Computed values

compound  space group  system  method  remark  result
β-Ga2O3  C2/m  Fe on Ga's site next to Mg on Ga's site, charge +1, spin 3/2, on the Ga site with 6 O at a mean 2.00 Å and the Ga site with 6 O at a mean 2.00 Å, about C1 symmetry, nucleus: Ga with 6 O at 1.92 to 2.12 Å, 3.09 Å from the atom with the most spin  HSE  the ground state is unsure  quadrupole coupling eQVzz/h of ⁶⁹Ga 17.9 MHz; field-gradient asymmetry η 0.73; net spin on the atom (in its Voronoi cell) 0.003 electrons; net s spin on the atom (in its PAW sphere) 0.001 electrons; net p spin on the atom (in its PAW sphere) 0.002 electrons
wurtzite GaN  -  (v_Ga–Sn_Ga) defect complex, charge 0, spin 1, about Cs symmetry, nucleus: Ga with 4 N at 1.92 to 1.96 Å, 1.92 Å from the atom with the most spin, mean of 2 alike  r²SCAN on HSE06 geometries  -  quadrupole coupling eQVzz/h of ⁶⁹Ga 11.2 MHz; net spin on the atom (in its Voronoi cell) -0.007 electrons